Simulation summary

* monoclinic ZrO2 (P21/c), Ce on Zr's site: hybrid DFT (HSE06) d_min(Ce–O), q = +2 2.12 angstrom, Ce off-site displacement, q = +2 0.20 angstrom, d_min(Ce–O), q = 0 2.13 angstrom, Ce off-site displacement, q = 0 0.05 angstrom, d_min(Ce–O), q = -1 2.23 angstrom, Ce off-site displacement, q = -1 0.09 angstrom